Calculated properties

Task: estimate the HSE06 result for the (110) surface of La4PdAg3 (P4/mmm) (13.2 Å film).
Answer: electron work function 2.79 eV

Q: What does r²SCAN give for the (11-20) Al₂Cu₃Pt₂ surface (R3m) (5.5 Å thick film)?
A: The electron work function is 4.50 eV.